Calculated properties

Compound & Space group & Method & Theoretical bandgap [eV] \\
\hline
monoclinic SnSrS$_{2}$ & Pm, monoclinic & G0W0 with spin-orbit coupling & 1.20 \\
hexagonal ordered Cs$_{0.25}$Li$_{0.75}$F & P-62c, hexagonal & HSE06 & 8.07 \\
rhombohedral HgIrAc$_{2}$ & R3m, rhombohedral & r2SCAN & 0.00 \\
NaNbSiO5 & Cc & HSE06 & 4.90 \\
LiAlS2 & Pmc21 & r2SCAN & 3.84 \\
tetragonal perovskite rubidium tantalate & - & HSE06 & 3.52 \\
RbLiS & P4/nmm & HSE06 & 3.83 \\
monoclinic CaN & C2/m, monoclinic & r2SCAN+rVV10 & 0.59 \\